compound  space group  case  functional  remark  result
CeCuSn  P6$_{3}$/mmc, #194  -  r2SCAN meta-GGA  -  interband ε$_{2}$ at 0.5 eV 13; interband ε$_{2}$ at 0.75 eV 13; interband ε$_{2}$ at 1 eV 40; interband ε$_{2}$ at 1.25 eV 32; interband ε$_{2}$ at 1.5 eV 27; interband ε$_{2}$ at 2 eV 14
TiVWMn  F$\bar{4}$3m, #216  -  r2SCAN meta-GGA  -  mean local plus induced spin moment per V atom 1.39 Bohr magnetons; mean local plus induced spin moment per Mn atom 0.97 Bohr magnetons
Rb$_{3}$Fe$_{2}$H$_{9}$  P6$_{3}$/mmc, #194  -  r2SCAN shifted to the HSE06 gap  -  n(0) 1.76; electronic dielectric constant 3.11; real refractive index (589 nm) 1.83; birefringence Δn at long wavelengths 0.361; birefringence (λ = 589 nm) 0.511; reciprocal dispersive power 9.6
Sc$_{3}$Fe  Cmcm, #63  -  r2SCAN + SOC  -  magnetocrystalline anisotropy constant 0.22 MJ/m³; magnetocrystalline anisotropy energy 0.12 meV per magnetic atom
Cu$_{2}$CdGeTe$_{2}$S$_{2}$  C2, #5  -  GW (G₀W₀@r2SCAN)  -  computed E$_{g}$ 1.0 eV
RbInH$_{2}$  Cmcm, #63  -  r2SCAN shifted to the HSE06 gap  -  direct absorption coefficient at 589 nm 17 per μm
Ni$_{2}$Pd$_{5}$Cu  I4/mmm, #139  -  r2SCAN + SOC  -  orbital contribution to the Ni magnetic moment with spins oriented along the c axis 0.080 Bohr magnetons; Ni orbital magnetic moment (spin quantization axis along [1 $\bar{1}$ 0]) 0.081 Bohr magnetons
RhIrGe$_{2}$  Pmn2$_{1}$, #31  193Ir Mössbauer effect  r2SCAN meta-GGA  -  Ir Mössbauer ΔE$_{Q}$ 3.31 mm/s; principal EFG component V$_{zz}$ at the Ir site 20.8 ×10²¹ V/m²; EFG asymmetry parameter η at the Ir site 0.43
YbPO4  I41/amd  -  r2SCAN meta-GGA  -  magnetic moment 0.2 Bohr magnetons per atom
Rb$_{2}$K$_{3}$AuP$_{2}$  P6$_{3}$/mmc, #194  197Au Mössbauer effect  r2SCAN+rVV10  -  Au Mössbauer ΔE$_{Q}$ -6.69 mm/s; principal EFG component V$_{zz}$ at the Au site -63.1 ×10²¹ V/m²; EFG asymmetry parameter η at the Au site 0.00
V$_{2}$Al  I4/mmm, #139  -  r2SCAN meta-GGA  -  energy above the convex hull 76 meV/atom
BaAg2GeSe2S2  C2  -  r2SCAN+rVV10  -  Ag RMS displacement per axis at 298 K 0.170 Å; Ba RMS displacement per axis at 298 K 0.116 Å; Ge RMS displacement per axis at 298 K 0.101 Å; Se RMS displacement per axis at 298 K 0.114 Å; S RMS displacement per axis at 298 K 0.116 Å
Ba$_{2}$SrSeO$_{6}$  Fm$\bar{3}$m, #225  interstitial barium  HSE06 hybrid DFT  further charges may be stable  transition level ε(+2/0) measured from the VBM 2.30 eV; transition level ε(+2/0) measured down from the CBM 2.26 eV
MnAu$_{2}$Zn$_{3}$  Cmmm, #65  -  r2SCAN meta-GGA  -  principal EFG component V$_{zz}$ at the Au site 8.98 ×10²¹ V/m²; EFG asymmetry parameter η at the Au site 0.34
Ba$_{2}$GeO$_{4}$  P2$_{1}$/c, #14  lanthanum replacing barium, site 4e at 0.04 -0.0 0.3, in the growth that favours it most  r2SCAN with HSE06 band edges  -  defect formation enthalpy with the Fermi energy at midgap -0.34 eV
RaPbSi$_{2}$O$_{6}$  Cmcm, #63  at 300 K  r2SCAN meta-GGA  -  lattice thermal conductivity κ$_{L}$ of an individual 100 nm crystallite along the a axis 1.4 W m⁻¹ K⁻¹; lattice thermal conductivity along the c axis within a single 100 nm grain 2.3 W m⁻¹ K⁻¹